Computed values

With DD-PBE0 on HSE06 geometries, we obtain for the complex formed by Mg on the Al site and Mg on the Al site in AlN (charge +1, spin 3/2, about C1 symmetry, nucleus: N with 3 Al at 1.90 to 1.94 Å and 1 Mg at 2.13 Å, 3.46 Å from the atom with the most spin) an isotropic hyperfine parameter A_iso of ¹⁴N of 5.01 MHz, a ¹⁴N anisotropic hyperfine constant b (A∥ = a + 2b) of 10.3 MHz, a ¹⁴N nuclear quadrupole coupling constant of 5.19 MHz and a spin density integrated over the atom's Voronoi cell of 0.649 electrons.